Compound	Space group	Case	Functional	Remark	Result
TiSn<sub>3</sub>Se<sub>8</sub>	-	2D sheet, uniaxial strain of +0.75% in the sheet plane, transverse to the shortest primitive vector	r²SCAN	-	IP 6.1 eV
CrNi6Sn	P4/mmm	+1% uniaxial strain along [001]	PET-OMat-S (machine-learned potential)	-	strain energy 0.541 meV atom⁻¹; uniaxial tensile stress (negative in compression) 1.475 GPa
Si	Pm-3m	+2.25% (001) biaxial strain, out-of-plane dimension fixed	optB88-vdW	doubtful: the k-mesh, or the interpolation on it, may be too coarse	strain energy 11.63 meV atom⁻¹; average in-plane stress (σ<sub>xx</sub> + σ<sub>yy</sub>)/2 (tensile > 0) 4.383 GPa
Hg4SiGe3	R3m	-	r²SCAN	-	formation energy 0.3 eV/atom
Tl<sub>2</sub>HCl	P4/mmm	-	PBEsol	-	Hill shear modulus 7.51 GPa; VRH Young's modulus 20.33 GPa; elastic stiffness c11 33.30 GPa; elastic stiffness c12 29.50 GPa; elastic stiffness c13 5.52 GPa
SrLu<sub>2</sub>HfO<sub>6</sub>	R-3	(0001) biaxial strain, ε = +2%	HSE06+BSE	-	BSE refractive index at 589 nm 2.032
W<sub>3</sub>FeCo<sub>4</sub>	I4/mmm	-	MACE-MPA-0 (machine-learned potential)	-	θ<sub>D</sub> from elastic constants 391.1 K
Ge<sub>3</sub>Si<sub>6</sub>C	R3m	(0001) biaxial strain, ε = +2%	r²SCAN	-	average DOS within approximately ±0.2 eV of the Fermi level 0.045 states/eV per atom; strain energy 9.817 meV atom⁻¹; average in-plane stress (σ<sub>xx</sub> + σ<sub>yy</sub>)/2 (tensile > 0) 4.070 GPa
CoCu2In3	P-3m1	-	RPA@PBEsol	doubtful: it includes the strain energy of another functional's geometry	formation energy 0.1 eV/atom
HgBH5	C2/c	-	HSE06	-	crystallographic density D<sub>x</sub> 4.724 g/cm^3; mean nearest-neighbor separation 1.395 angstrom; unit-cell parameter a 7.041 angstrom; cell length b 7.325 angstrom; unit-cell edge length c 6.637 angstrom; conventional unit-cell parameter β 117.3 deg
ordered Si<sub>0.5</sub>Ge<sub>0.375</sub>Sn<sub>0.125</sub>	Cmm2	-	LAK	-	median energy of optical transitions 4.107 eV
KCN<sub>5</sub>O<sub>2</sub>	Cc	-	SevenNet-0 (machine-learned potential)	-	Hill shear modulus 3.84 GPa; VRH Young's modulus 10.19 GPa; polycrystalline Poisson's ratio ν (Hill average) 0.326; longitudinal wave velocity of the polycrystalline aggregate 2.880 km/s; speed of sound (shear waves, polycrystal) 1.465 km/s; θ<sub>D</sub> from elastic constants 194.9 K
Ag<sub>2</sub>ZnSi<sub>2</sub>	C2/m	-	vdW-DF2	doubtful: this method may have relaxed the cell to another structure than the given one	mean atomic volume 21 Å³/atom
ordered Ga<sub>0.25</sub>Al<sub>0.75</sub>P<sub>0.75</sub>As<sub>0.25</sub>	R3m	in the GaAl<sub>3</sub>P<sub>3</sub>Sb lattice	GFN1-xTB (tight binding)	-	bulk modulus B 56 GPa
NbPd<sub>2</sub>	Immm	at 9 GPa	HSE06	-	theoretical VBM–CBM gap 0.0 eV
SrCo<sub>4</sub>P<sub>3</sub>	P4/mmm	-	HSEsol	-	theoretical VBM–CBM gap 0.0 eV